DFT results

[HSE06 on r2SCAN geometries] amorphous InGaZnO4 (a-InGaZnO4), O atom (bonded to 3 Ga; 2.73 Å from the defect) at an O vacancy (charge 0; the missing O was bonded to 1 In, 2 Ga and 1 Zn; nearest metals In at 1.6 Å, Zn at 2.0 Å, Ga at 2.3 Å, Ga at 2.5 Å and Ga at 2.8 Å) (remark: such values missed their lab check; a learned potential made the glass): ¹⁷O quadrupole coupling constant (C_Q) = 5.80 MHz